First-principles data

Calculations on gaseous LuH (name: lutetium monohydride) with ωB97X-D3(BJ) yield an internuclear separation R(Lu–H) of 1.913 Å.